Simulation summary

[r²SCAN] Cd4Mg2Zn2Se3Te5 (Pm): orientationally averaged effective hole mass (harmonic average) = 0.311 m_e, enthalpy of mixing ΔH_mix from the Pm end members Cd4Zn4Se3Te5 and Cd4Mg4Se3Te5 = 15.09 meV per atom
[GGA-PBE] Ba3Zn3As2TeO14 (P321): orientationally averaged effective hole mass (harmonic average) = 3.760 m_e
[GLLB-SC] YInSSe2 (R3m): orientationally averaged effective hole mass (harmonic average) = 0.704 m_e
[GGA-PBEsol] Li6Sb2Se5S (P1): orientationally averaged effective hole mass (harmonic average) = 1.104 m_e, enthalpy of mixing ΔH_mix from the R-3 end members Li3SbS3 and Li3SbSe3 = 2.162 meV per atom
[r2SCAN+D3(BJ)] BiSbSeTe2 (R3m), isolated sheet, 1L nanosheet (remark: doubtful: differences from other cells or methods may come from unequal k-meshes, smearings or other settings): orientationally averaged effective hole mass (harmonic average) = 0.302 m_e
[r²SCAN] Ba2SrHf2TiO9 (Cmmm) (remark: doubtful): orientationally averaged effective hole mass (harmonic average) = 1.496 m_e
[r2SCAN+rVV10] SnBiSbTe4 (R3m), sheet, 2 layers: orientationally averaged effective hole mass (harmonic average) = 0.434 m_e
[r²SCAN] PbZnO2 (P4mm), isolated sheet, 3 monolayers: orientationally averaged effective hole mass (harmonic average) = 0.546 m_e
[r²SCAN] HfSSe (P3m1), sheet, 3 layers: orientationally averaged effective hole mass (harmonic average) = 0.231 m_e
[GGA-PBE] YScInAlO6 (R3) (remark: doubtful): orientationally averaged effective hole mass (harmonic average) = 1.687 m_e
[DFT-LDA] In2VPO8 (Amm2): orientationally averaged effective hole mass (harmonic average) = 1.645 m_e
[GGA-PBE] 1T-HfS2 (P-3m1), sheet, 1 layer: orientationally averaged effective hole mass (harmonic average) = 0.252 m_e
[PBE+D3(BJ)] WSSe (R3m): orientationally averaged effective hole mass (harmonic average) = 0.697 m_e
[r2SCAN+D3(BJ)] Ga2TeSe (P-3m1), isolated sheet, 3 monolayers: orientationally averaged effective hole mass (harmonic average) = 1.478 m_e
[AM05] Al3GaSe4, sheet: orientationally averaged effective hole mass (harmonic average) = 2.990 m_e
[optB88-vdW] Ba4HfZrSn2O12 (I4/mmm) (remark: doubtful): orientationally averaged effective hole mass (harmonic average) = 1.288 m_e